DFT results

a calculation of effective masses (r²SCAN on HSE06's structure, without spin-orbit coupling) run on Ra₂HgWO₆ (Fm3̄m) finished: effective hole mass mh* along the direction of smallest mass = 0.68 mₑ, mh* along the heaviest direction = 0.68 mₑ, separation ΔE between the top valence band and the next lower band at the hole band edge = 0.00 eV, minimum CB to CB+1 separation ΔE_min around the CBM = 0.66 eV, closest approach in energy of the top valence band to the next lower band around the VBM = 0.00 eV
a calculation of effective masses (r²SCAN on HSE06's structure, without spin-orbit coupling) run on PbGeTeO₆ (P312) finished: effective hole mass mh* along the direction of smallest mass = 0.45 mₑ, mh* along the heaviest direction = 0.97 mₑ, separation ΔE between the top valence band and the next lower band at the hole band edge = 1.42 eV, minimum CB to CB+1 separation ΔE_min around the CBM = 2.54 eV, closest approach in energy of the top valence band to the next lower band around the VBM = 1.27 eV, energy separation between the CBM and the opposite-spin conduction band edge = 0.00 eV
a calculation of effective masses (r²SCAN on HSE06's structure, without spin-orbit coupling) run on YCuTe2 (P63mc) finished: effective hole mass mh* along the direction of smallest mass = 0.319 mₑ, mh* along the heaviest direction = 0.856 mₑ, separation ΔE between the top valence band and the next lower band at the hole band edge = 0.03 eV
a calculation of effective masses (r²SCAN on HSE06's structure, without spin-orbit coupling) run on YGeSbO₆ (P312) finished: effective hole mass mh* along the direction of smallest mass = 2.79 mₑ, mh* along the heaviest direction = 6.87 mₑ, separation ΔE between the top valence band and the next lower band at the hole band edge = 0.23 eV, minimum CB to CB+1 separation ΔE_min around the CBM = 2.50 eV, closest approach in energy of the top valence band to the next lower band around the VBM = 0.00 eV, energy separation between the CBM and the opposite-spin conduction band edge = 0.00 eV
a calculation of effective masses (r²SCAN on HSE06's structure, without spin-orbit coupling) run on barium lutetium tantalate (Fm3̄m) finished: effective hole mass mh* along the direction of smallest mass = 1.82 mₑ, mh* along the heaviest direction = 1.82 mₑ, separation ΔE between the top valence band and the next lower band at the hole band edge = 0.01 eV, minimum CB to CB+1 separation ΔE_min around the CBM = 0.00 eV, closest approach in energy of the top valence band to the next lower band around the VBM = 0.00 eV
a calculation of effective masses (r²SCAN on HSE06+D3's structure, without spin-orbit coupling) run on NaCdAs (Pnma) finished: effective hole mass mh* along the direction of smallest mass = 0.29 mₑ, mh* along the heaviest direction = 0.98 mₑ, separation ΔE between the top valence band and the next lower band at the hole band edge = 0.05 eV, minimum CB to CB+1 separation ΔE_min around the CBM = 0.38 eV, closest approach in energy of the top valence band to the next lower band around the VBM = 0.00 eV, r2SCAN mean effective mass m* of the heavier carrier type = 0.53 mₑ
a calculation of effective masses (r²SCAN on HSE06's structure, without spin-orbit coupling) run on NaZnP (Pnma) finished: effective hole mass mh* along the direction of smallest mass = 0.58 mₑ, mh* along the heaviest direction = 1.00 mₑ, separation ΔE between the top valence band and the next lower band at the hole band edge = 0.04 eV, minimum CB to CB+1 separation ΔE_min around the CBM = 0.00 eV, closest approach in energy of the top valence band to the next lower band around the VBM = 0.00 eV, r2SCAN mean effective mass m* of the heavier carrier type = 0.80 mₑ
a calculation of effective masses (r²SCAN on HSE06+D3's structure, without spin-orbit coupling) run on PdIBr (P2₁) finished: effective hole mass mh* along the direction of smallest mass = 0.63 mₑ, mh* along the heaviest direction = 4.28 mₑ, separation ΔE between the top valence band and the next lower band at the hole band edge = 0.28 eV, minimum CB to CB+1 separation ΔE_min around the CBM = 0.26 eV, closest approach in energy of the top valence band to the next lower band around the VBM = 0.21 eV, r2SCAN max(me*, mh*) over all directions = 4.28 mₑ
a calculation of effective masses (r²SCAN on HSE06's structure, without spin-orbit coupling) run on rubidium hydride (Cmcm) finished: effective hole mass mh* along the direction of smallest mass = 0.93 mₑ, mh* along the heaviest direction = 6.87 mₑ, separation ΔE between the top valence band and the next lower band at the hole band edge = 0.52 eV, minimum CB to CB+1 separation ΔE_min around the CBM = 0.00 eV, closest approach in energy of the top valence band to the next lower band around the VBM = 0.35 eV
a calculation of effective masses (r²SCAN on HSE06's structure, without spin-orbit coupling) run on 2H-LiNbS₂ finished: effective hole mass mh* along the direction of smallest mass = 0.56 mₑ, mh* along the heaviest direction = 0.60 mₑ, separation ΔE between the top valence band and the next lower band at the hole band edge = 1.02 eV, minimum CB to CB+1 separation ΔE_min around the CBM = 0.50 eV, closest approach in energy of the top valence band to the next lower band around the VBM = 0.68 eV, r2SCAN mean effective mass m* of the heavier carrier type = 0.60 mₑ
a calculation of effective masses (r²SCAN on HSE06's structure, without spin-orbit coupling) run on YGaS₂ (R3̄m) finished: effective hole mass mh* along the direction of smallest mass = 0.21 mₑ, mh* along the heaviest direction = 0.38 mₑ, separation ΔE between the top valence band and the next lower band at the hole band edge = 1.81 eV, minimum CB to CB+1 separation ΔE_min around the CBM = 0.47 eV, closest approach in energy of the top valence band to the next lower band around the VBM = 1.71 eV
a calculation of effective masses (r²SCAN on HSE06's structure, without spin-orbit coupling) run on Cs2Al2As2O7 (P-3m1) finished: effective hole mass mh* along the direction of smallest mass = 5.72 mₑ, separation ΔE between the top valence band and the next lower band at the hole band edge = 0.04 eV, minimum CB to CB+1 separation ΔE_min around the CBM = 0.84 eV, closest approach in energy of the top valence band to the next lower band around the VBM = 0.00 eV
a calculation of effective masses (r²SCAN on HSE06's structure, without spin-orbit coupling) run on α-silver antimony sulfide (C2/c) finished: effective hole mass mh* along the direction of smallest mass = 1.19 mₑ, mh* along the heaviest direction = 2.42 mₑ, separation ΔE between the top valence band and the next lower band at the hole band edge = 0.29 eV, minimum CB to CB+1 separation ΔE_min around the CBM = 0.21 eV, closest approach in energy of the top valence band to the next lower band around the VBM = 0.07 eV, r2SCAN mean effective mass m* of the heavier carrier type = 1.53 mₑ
a calculation of effective masses (r²SCAN on HSE06's structure, without spin-orbit coupling) run on MgInPS (Pmn2₁) finished: effective hole mass mh* along the direction of smallest mass = 0.14 mₑ, separation ΔE between the top valence band and the next lower band at the hole band edge = 0.43 eV, minimum CB to CB+1 separation ΔE_min around the CBM = 0.55 eV, closest approach in energy of the top valence band to the next lower band around the VBM = 0.35 eV, r2SCAN mean effective mass m* of the heavier carrier type = 0.34 mₑ
a calculation of effective masses (r²SCAN on HSE06+D3's structure, without spin-orbit coupling) run on KSbI₄ (C2/m) finished: effective hole mass mh* along the direction of smallest mass = 0.33 mₑ, mh* along the heaviest direction = 2.86 mₑ, separation ΔE between the top valence band and the next lower band at the hole band edge = 0.62 eV, minimum CB to CB+1 separation ΔE_min around the CBM = 0.29 eV, closest approach in energy of the top valence band to the next lower band around the VBM = 0.40 eV, energy separation between the CBM and the opposite-spin conduction band edge = 0.00 eV
a calculation of effective masses (r²SCAN on HSE06's structure, without spin-orbit coupling) run on CaCdSn₂O₆ (R3) finished: effective hole mass mh* along the direction of smallest mass = 2.59 mₑ, mh* along the heaviest direction = 4.73 mₑ, separation ΔE between the top valence band and the next lower band at the hole band edge = 0.25 eV, minimum vertical separation between the two lowest conduction bands near the CBM (r2SCAN) = 3.22 eV, closest approach in energy of the top valence band to the next lower band around the VBM = 0.00 eV
DFT-r2SCAN run on CuGa2Si2As5 (C2) finished: effective hole mass mh* along the direction of smallest mass = 0.13 mₑ, mh* along the heaviest direction = 1.77 mₑ, valence-band DOS effective mass = 0.47 mₑ, separation ΔE between the top valence band and the next lower band at the hole band edge = 0.20 eV, closest approach in energy of the top valence band to the next lower band around the VBM = 0.14 eV, energy separation between the VBM and the opposite-spin valence band edge = 0.00 eV
a calculation of effective masses (r²SCAN on HSE06's structure, without spin-orbit coupling) run on AgCuGa₂Se₄ (I4̄) finished: effective hole mass mh* along the direction of smallest mass = 0.48 mₑ, mh* along the heaviest direction = 0.97 mₑ, separation ΔE between the top valence band and the next lower band at the hole band edge = 0.17 eV, minimum CB to CB+1 separation ΔE_min around the CBM = 1.84 eV, closest approach in energy of the top valence band to the next lower band around the VBM = 0.09 eV, energy separation between the CBM and the opposite-spin conduction band edge = 0.00 eV
a calculation of effective masses (r²SCAN on HSE06's structure, without spin-orbit coupling) run on Mg₃CdO₄ (Cmmm) finished: effective hole mass mh* along the direction of smallest mass = 0.53 mₑ, separation ΔE between the top valence band and the next lower band at the hole band edge = 1.34 eV, minimum CB to CB+1 separation ΔE_min around the CBM = 3.79 eV, closest approach in energy of the top valence band to the next lower band around the VBM = 0.08 eV
a calculation of effective masses (r²SCAN on HSE06's structure, without spin-orbit coupling) run on alpha-lithium gallium oxide (R3̄m) finished: effective hole mass mh* along the direction of smallest mass = 1.39 mₑ, mh* along the heaviest direction = 1.66 mₑ, separation ΔE between the top valence band and the next lower band at the hole band edge = 1.03 eV, minimum CB to CB+1 separation ΔE_min around the CBM = 2.92 eV, closest approach in energy of the top valence band to the next lower band around the VBM = 0.10 eV
r²SCAN+D4 run on α-titanium nitride bromide (Pmmn) finished: effective hole mass mh* along the direction of smallest mass = 0.21 mₑ, separation ΔE between the top valence band and the next lower band at the hole band edge = 0.22 eV, average in-plane hole effective mass = 0.27 mₑ
a calculation of effective masses (r²SCAN on HSE06's structure, without spin-orbit coupling) run on alpha-MnTe (P63/mmc) finished: effective hole mass mh* along the direction of smallest mass = 0.23 mₑ, mh* along the heaviest direction = 0.71 mₑ, valence-band DOS effective mass = 0.71 mₑ, separation ΔE between the top valence band and the next lower band at the hole band edge = 0.00 eV, closest approach in energy of the top valence band to the next lower band around the VBM = 0.00 eV; vs experimental value: hole mass = 0.35 m_e (hexagonal, single crystal, 2.5e+17 carriers per cm³, 100 K, p-type, from thermopower and resistivity)
a calculation of effective masses (r²SCAN on HSE06's structure, without spin-orbit coupling) run on Ba₇HfSn₆O₂₁ (P4/mmm) finished: effective hole mass mh* along the direction of smallest mass = 1.38 mₑ, mh* along the heaviest direction = 11.8 mₑ, separation ΔE between the top valence band and the next lower band at the hole band edge = 0.10 eV, minimum CB to CB+1 separation ΔE_min around the CBM = 0.45 eV, closest approach in energy of the top valence band to the next lower band around the VBM = 0.01 eV, energy separation between the CBM and the opposite-spin conduction band edge = 0.00 eV
r²SCAN+rVV10 run on magnesium nickel hydride (I4̄2m) finished: effective hole mass mh* along the direction of smallest mass = 0.31 mₑ, mh* along the heaviest direction = 0.72 mₑ, valence-band DOS effective mass = 0.53 mₑ, separation ΔE between the top valence band and the next lower band at the hole band edge = 1.85 eV, closest approach in energy of the top valence band to the next lower band around the VBM = 1.75 eV, energy separation between the VBM and the opposite-spin valence band edge = 0.00 eV